Simulation summary

Crystal & Space group & Method & Cell volume per atom [Å^3/atom] \\
\hline
MoNi14V & Imm2 & DFT (PBEsol) & 10.7 \\